According to harmonic transition-state theory on r2SCAN+rVV10//rev-vdW-DF2, the reaction of surface-bound C6H6 with one oxygen adatom to yield an adsorbed CCHCHCHCHCH ring and adsorbed OH on the (211) face of iridium (remark: the same calculation in rev-vdW-DF2 missed its lab check on barriers) has a common logarithm of the rate constant of the forward reaction in s⁻¹ per site, at 200 °C and unit coverages of -4.2, a common logarithm of the rate constant of the forward reaction in s⁻¹ per site, at 300 °C and unit coverages of -1.1, a common logarithm of the rate constant of the forward reaction in s⁻¹ per site, at 400 °C and unit coverages of 1.0 and a 300 °C reverse rate constant per site at unit coverages, log10(k/s⁻¹) of 0.3.
At the harmonic transition-state theory on RPBE//rev-vdW-DF2 level, the reaction Ti(CH3)I3* → TiI3* + CH3* on Al-terminated Al3Ti(110) shows a log₁₀ of the forward rate constant kf (s⁻¹) at 200 °C of 10.6, a log₁₀ of the forward rate constant kf (s⁻¹) at 300 °C of 11.1, a log₁₀ of the forward rate constant kf (s⁻¹) at 400 °C of 11.5 and a 300 °C reverse rate constant per site at unit coverages, log10(k/s⁻¹) of 8.2.
At the harmonic transition-state theory on RPBE//rev-vdW-DF2 level, the elementary step CH3CH(CH3)NH2* + * → CH3CH(CH3)NH* + H* on CoSi2(111) with Si termination shows a log₁₀ of the forward rate constant kf (s⁻¹) at 200 °C of 4.5, a log₁₀ of the forward rate constant kf (s⁻¹) at 300 °C of 6.0, a log₁₀ of the forward rate constant kf (s⁻¹) at 400 °C of 7.1, a 300 °C reverse rate constant per site at unit coverages, log10(k/s⁻¹) of 4.6 and a log10 of the reactive uptake coefficient per gas-surface collision at T = 300 °C of -7.5.
At the harmonic transition-state theory on optB88-vdW//rev-vdW-DF2 level, the reaction Ru(PhEt)(chd)* → Ru(cyclo[CH2CHCHCHCHCH])(PhEt)* + H* on Ru(0001) precovered with 3.8 NH per nm² (1.59 nm² cell, PhEt: ethylbenzene, chd: 1,3-cyclohexadiene) (remark: the same calculation in rev-vdW-DF2 missed its lab check on clean surfaces' barriers; may be too fast, as any rise to the separated fragments isn't counted) shows a log₁₀ of the forward rate constant kf (s⁻¹) at 200 °C of 4.2, a log₁₀ of the forward rate constant kf (s⁻¹) at 300 °C of 5.8 and a log₁₀ of the forward rate constant kf (s⁻¹) at 400 °C of 6.9.
At the harmonic transition-state theory on optB88-vdW//rev-vdW-DF2 level, the reaction MoCp(CO)* → Mo(Cp)* + CO* on Mo(321) (remark: the same calculation in rev-vdW-DF2 missed its lab check on barriers; the barrier may be far too high, as the path may not begin at the reactant's lowest pose) shows a log₁₀ of the forward rate constant kf (s⁻¹) at 200 °C of 4.2, a log₁₀ of the forward rate constant kf (s⁻¹) at 300 °C of 5.6, a log₁₀ of the forward rate constant kf (s⁻¹) at 400 °C of 6.7 and a 300 °C reverse rate constant per site at unit coverages, log10(k/s⁻¹) of 10.2.
At the harmonic transition-state theory on rev-vdW-DF2 level, the carbon-depositing step COH* → OH* + C* on the (111) face of rhodium (remark: this method missed its lab check on barriers) shows a log₁₀ of the forward rate constant kf (s⁻¹) at 200 °C of -5.3, a log₁₀ of the forward rate constant kf (s⁻¹) at 300 °C of -2.2, a log₁₀ of the forward rate constant kf (s⁻¹) at 400 °C of 0.0 and a 300 °C reverse rate constant per site at unit coverages, log10(k/s⁻¹) of 2.8.
According to harmonic transition-state theory on RPBE//rev-vdW-DF2, Mo(NH2)(HF)F5* dissociation to Mo(NH2)F5* + HF* on β-Mo2N(001) (Mo/N termination) has a log₁₀ of the forward rate constant kf (s⁻¹) at 200 °C of 11.8, a log₁₀ of the forward rate constant kf (s⁻¹) at 300 °C of 12.0, a log₁₀ of the forward rate constant kf (s⁻¹) at 400 °C of 12.2 and a 300 °C reverse rate constant per site at unit coverages, log10(k/s⁻¹) of 11.0.
At the harmonic transition-state theory on RPBE//rev-vdW-DF2 level, the reaction Al(CH3CH(CH2)CH3)* → Al* + CH3CH(CH2)CH3* on Al/Sc-terminated Al3Sc(111) precovered with 13.8 Al per nm² (cell cross-section 1.16 nm^2) shows a log₁₀ of the forward rate constant kf (s⁻¹) at 200 °C of 2.6, a log₁₀ of the forward rate constant kf (s⁻¹) at 300 °C of 4.3, a log₁₀ of the forward rate constant kf (s⁻¹) at 400 °C of 5.5 and a 300 °C reverse rate constant per site at unit coverages, log10(k/s⁻¹) of 9.7.
According to harmonic transition-state theory on r2SCAN+rVV10//rev-vdW-DF2, the reaction WOI3* → WOI2* + I* on Si-terminated tetragonal WSi2(112) (remark: the same calculation in rev-vdW-DF2 missed its lab check on barriers; the surface itself rearranges) has a log₁₀ of the forward rate constant kf (s⁻¹) at 200 °C of 12.4, a log₁₀ of the forward rate constant kf (s⁻¹) at 300 °C of 12.4, a log₁₀ of the forward rate constant kf (s⁻¹) at 400 °C of 12.3 and a 300 °C reverse rate constant per site at unit coverages, log10(k/s⁻¹) of 6.8.
According to harmonic transition-state theory on RPBE//rev-vdW-DF2, Al(Me-amd)(C2H5)2* → Al(Me-amd)(C2H5)* + C2H5* on the Al/Ir-terminated IrAl(110) surface (Me-amd: N,N'-dimethylacetamidinate) has a log₁₀ of the forward rate constant kf (s⁻¹) at 200 °C of 13.0, a log₁₀ of the forward rate constant kf (s⁻¹) at 300 °C of 13.1, a log₁₀ of the forward rate constant kf (s⁻¹) at 400 °C of 13.1, a 300 °C reverse rate constant per site at unit coverages, log10(k/s⁻¹) of 8.2 and a log10 of the reactive uptake coefficient per gas-surface collision at T = 300 °C of -9.6.
According to harmonic transition-state theory on optB88-vdW//rev-vdW-DF2, the reaction CH2C(CH2)N* → CH2C(CH)N* + H* on Si-terminated TaSi2(10-12) (remark: the same calculation in rev-vdW-DF2 missed its lab check on barriers; the surface itself rearranges) has a log₁₀ of the forward rate constant kf (s⁻¹) at 200 °C of 4.8, a log₁₀ of the forward rate constant kf (s⁻¹) at 300 °C of 6.3, a log₁₀ of the forward rate constant kf (s⁻¹) at 400 °C of 7.3 and a 300 °C reverse rate constant per site at unit coverages, log10(k/s⁻¹) of 7.2.
According to harmonic transition-state theory on RPBE//rev-vdW-DF2, the reaction Al(dmap)(CH3)2* → Al(dmap)(CH3)* + CH3* on Al/Ni-terminated NiAl(110) (dmap: 1-dimethylamino-2-propoxide) (remark: the reactant is unbound in this method, so this means little) has a log₁₀ of the forward rate constant kf (s⁻¹) at 200 °C of 8.0, a log₁₀ of the forward rate constant kf (s⁻¹) at 300 °C of 8.7 and a log₁₀ of the forward rate constant kf (s⁻¹) at 400 °C of 9.2.